[r2SCAN] glassy Si0.64Mg0.36O0.925N0.477 (remark: a learned potential made the glass): dielectric constant κ (static) = 7.742
[r²SCAN+rVV10] glassy Sb22Te78 (remark: a learned potential made the glass; its conductivities tend to be high): Cahill-Watson-Pohl minimum thermal conductivity at T = 300 K = 0.23 W/(m·K), high-temperature minimum thermal conductivity (Cahill model) = 0.23 W/(m·K), longitudinal sound velocity = 2.23 km s⁻¹, transverse speed of sound = 1.16 km s⁻¹
[r2SCAN] amorphous Zr2Al2O7, interstitial Na, mean over sites, Fermi level at the valence band's top, against bcc Na (remark: the same calculation in HSE06 failed its lab check; a learned potential made the glass): E_form for charge state +1 = -3.44 eV, E_form for charge state 0 = 0.19 eV
[r2SCAN] glassy InGaZnO₄, Os_In, mean over sites, Fermi level at the valence band's top, against hcp Os and tetragonal In (remark: the same calculation in HSE06 failed its lab check; a learned potential made the glass): E_form for charge state +3 = -0.08 eV, E_form for charge state +2 = 0.23 eV, E_form for charge state +1 = 1.59 eV, E_form for charge state 0 = 3.82 eV, E_form for charge state -1 = 6.50 eV
[r²SCAN+rVV10] glassy (HfO2)0.608(Nb2O5)0.139(La2O3)0.127(TiO2)0.127 (remark: a learned potential made the glass): harmonic phonon specific heat at 500 K = 0.393 J/g·K, harmonic phonon specific heat at 600 K = 0.406 J/g·K
[HSE06] glassy Zr33.33O66.67 (at.%), substitutional As on the O site (AsO) (remark: this method failed its lab check; a learned potential made the glass): SD of the (+1/0) level above EV over sites = 0.49 eV, SD of the (0/-1) level above EV over sites = 0.68 eV, SD of the (+1/-1) level above EV over sites = 0.57 eV
[r²SCAN+rVV10] glassy (SiO2)0.577(Al2O3)0.153(ZnO)0.196(La2O3)0.074 (remark: a learned potential made the glass): ρ = 3.42 g/cm^3
[r²SCAN+rVV10] glassy Si0.57Al0.43O1.53N0.17 (remark: a learned potential made the glass): ρ = 2.699 g/cm^3, modulus of elasticity in tension = 111.327 GPa, average cation CN = 4.143, avg. bond length = 1.713 Å, formation energy relative to the pure elements = -2.817 eV/atom
[r²SCAN+rVV10] amorphous Si68P17Al15 oxide (remark: a learned potential made the glass; the cells have voids): mean Z*_Al = 2.69 e, mean Z*_O = -1.58 e, mean Z*_P = 3.44 e, mean Z*_Si = 3.22 e
[a learned potential] glassy Ge31Si20Se8.8S40.2: ρ = 2.794 g/cm^3, total atom concentration = 35.076 atoms/nm³, average coordination number = 2.989
[r²SCAN+rVV10] glassy (Nb2O5)0.408(SiO2)0.592 (remark: a learned potential made the glass; the cells have voids; this method failed its lab check; its conductivities tend to be low): κAF at 300 K = 0.693 W/(m·K), thermal diffusivity at 300 K = 0.378 mm²/s
[r²SCAN+rVV10] glassy (SnO2)0.817(In2O3)0.112(Ga2O3)0.071 (remark: a learned potential made the glass; this method failed its lab check; its conductivities tend to be low): 100 K thermal conductivity by the Allen-Feldman (AF) method = 0.431 W/(m·K), 150 K thermal conductivity by the Allen-Feldman (AF) method = 0.578 W/(m·K), 200 K thermal conductivity by the Allen-Feldman (AF) method = 0.681 W/(m·K), 250 K thermal conductivity by the Allen-Feldman (AF) method = 0.753 W/(m·K), 400 K thermal conductivity by the Allen-Feldman (AF) method = 0.867 W/(m·K), 500 K thermal conductivity by the Allen-Feldman (AF) method = 0.901 W/(m·K)